1. boron nitride [F-43m, no. 216], Al interstitial (Al_i): G₀W₀@r2SCAN + r2SCAN relaxation energies (remark: a lower state may be missing; the guest may have taken a host atom's site; the host's gap may be too narrow; not converged with the cell's size; not checked against measurements) (+1/0) thermodynamic transition level above the valence band edge 4.08 eV
2. Ru(0001) (clean surface), reaction Ru(EtCp)(NC4H4) → C11H12NRu* + H* (by C-H scission; Ru(EtCp)(NC4H4) = (ethylcyclopentadienyl)(pyrrolyl)ruthenium) at a full inhibitor layer of bis(dimethylamino)dimethylsilane (bound by SiMe2(NMe2)2 → SiC6H17N2* + ½ H2; 1.9 per nm²), 1.57 nm² periodic slab model: r2SCAN+rVV10 (remark: an unconfirmed saddle) r‡(C–H) for the reacting atoms 1.49 Å, r‡(H–Ru) for the reacting atoms 1.64 Å, r‡(C–Ru) for the reacting atoms 2.05 Å
3. RuAl [Pm-3m], free-standing 1.17 nm diameter [100] nanowire, 24 atoms per repeat, as Al12Ru12: r2SCAN (remark: this method missed its lab check on elements' work functions; magnetic here, unlike the bulk, perhaps spuriously) electron work function 4.42 eV
4. clean Si0.25Ge0.75(001)-2×1, band of the symmetric Si-H stretch of SiH3 bonded to Si (one mode per cell) at the reacting site after the step SiH4(g) → SiH3* + H* (at the two atoms of one dimer (bare Si and bare Si)), 2.5 nm² cell: rev-vdW-DF2 (remark: the product may have lower forms) mean internuclear distance r of the bonds taking part in the stretch 1.500 Å
5. amorphous In-Ga-Zn oxide (In:Ga:Zn = 5:1:3), O atom (bonded to 4 In; 3.73 Å from the defect) at an O vacancy holding one H (charge +1; as H on metal; the missing O was bonded to 2 In, 1 Ga and 1 Zn; nearest metals In at 2.0 Å, In at 2.2 Å, Zn at 2.5 Å, Ga at 2.8 Å and Zn at 3.6 Å): r2SCAN (remark: such values missed their lab check; a learned potential made the glass; the structure isn't a minimum in HSE06; the sign means little, as η is near 1) ¹⁷O quadrupolar coupling constant C_Q -2.42 MHz, EFG asymmetry parameter η 0.94
6. amorphous Al2O3 with 7.2 OH/nm², B2H6 adsorbed, lateral cell area 1.11 nm², under 10 Pa of gas: transition-state theory on rev-vdW-DF2//r2SCAN+rVV10 (remark: not checked against measurements; includes a surface proton's move; one patch of a glass that a learned potential made; the slab has a lower form) log10 θ_eq of the intact molecule at 250 °C, neglecting reactions -7.3
7. bulk YF3 [Pnma], etch reaction YF3(s) + 3 Hhfac(g) → Y(hfac)3(g) + 3 HF(g): HSE06-D3(BJ)//r2SCAN+rVV10 (remark: only r2SCAN+rVV10 has a lab check's verdict) overall reaction energy, normalized per atom removed 2.62 eV
8. hydroxylated monoclinic ZrO2(-111), with 4.5 bridging OH per nm², reaction C3H9Si* + H2 → C3H10Si + H* at a full inhibitor layer of (dimethylamino)trimethylsilane (bound by SiMe3(NMe2) + H* → SiC3H9* + C2H7N; 3.0 per nm²), 1.33 nm² cell, gas at 10 Pa: transition-state theory on HSE06-D3(BJ)//r2SCAN+rVV10 (remark: r2SCAN+rVV10 missed its lab check on layers' densities and losses; with estimated vibrations) base-10 logarithm of the per-site net rate in s⁻¹ at 150 °C, assuming no competing reactions -21.5, base-10 logarithm of the per-site net rate in s⁻¹ at 250 °C, assuming no competing reactions -16.8, base-10 logarithm of the per-site net rate in s⁻¹ at 350 °C, assuming no competing reactions -13.7, base-10 logarithm of the per-site net rate in s⁻¹ at 450 °C, assuming no competing reactions -11.4
9. V_O with added S near the a-Al2O3/a-InGaZnO4 interface, a-Al2O3 side of interface 2, d = 0.4 Å: HSE06 (remark: one site in one model) net magnetic moment (spin only) in charge state +2 0.00 μ_B, nearest-neighbor distance of the S atom, to O, charge state +2 1.714 Å, IAO atomic charge of S for the defect in charge state +2 0.15 e
10. Si0.5Ge0.5(100)-(2×1) with the dangling bond of each dimer atom saturated by one H, reaction BuSH → SBu* + H* (by S-H scission, opening one of the surface's Si-Ge bonds; BuSH = butanethiol), lateral cell area 1.22 nm², under 10 Pa of gas: transition-state theory on HSE06-D3(BJ)//r2SCAN+rVV10 (remark: r2SCAN+rVV10 missed its lab check on sticking probabilities; a higher saddle may lie on the way; one random arrangement of the alloy; the saddle covers only part of the step) Arrhenius activation energy for reaction from the adsorbed state (250 °C) 1.15 eV, log10(k/s⁻¹) from the adsorbed state at 250 °C 0.4, log10 of the rate constant of the reverse reaction in s⁻¹ at 250 °C -1.7, lg(r_f / s⁻¹) per site, reverse reaction excluded, T = 250 °C -8.1
11. the aqueous cleavage of the Si-O bond of SiF3-OSi(NH2)3 (a cluster model of silicon oxynitride) by F⁻, 3 further explicit waters, etchant at 1 mol/L, associative path: ωB97M-V/SMD//B3LYP-D4 (remark: this method missed its lab check) Gibbs free energy of association of the separated reactants into the reactant complex at 25 °C 37.6 kJ mol⁻¹, Gibbs free energy at 25 °C of adduct intermediate Int1 referenced to the infinitely separated reactants -23.7 kJ mol⁻¹, Gibbs energy of the Si–O bond-forming transition state (TS2) at 25 °C measured from the reactants at infinite separation 1.7 kJ mol⁻¹, ΔG of the second intermediate vs. separated reactants (adduct, 25 °C) -14.5 kJ mol⁻¹, relative Gibbs energy of the third transition state (hydrogen transfer, 25 °C, separated reactants = 0) -10.7 kJ mol⁻¹, relative free energy ΔG of the adduct INT3 at 25 °C with the separated reactants as reference -33.7 kJ mol⁻¹
12. aqueous conversion of [Al(C2H6O7P2)(H2O)5]⁺ (octahedral, singlet, ligand bound by 1 phosphoryl O, protonated at alcohol O and phosphoryl O ×2) to [Al(C2H6O7P2)(H2O)4]⁺ (octahedral, singlet, ligand bound by 2 phosphoryl O, protonated at alcohol O and phosphoryl O ×2), balanced by liquid water; ligand, in any protonation state: 1-hydroxyethane-1,1-diphosphonate: r2SCAN-D4/SMD//B3LYP-D4 with no outer waters (remark: not checked against measurements) standard-state Gibbs free energy change (25 °C) -10.5 kJ mol⁻¹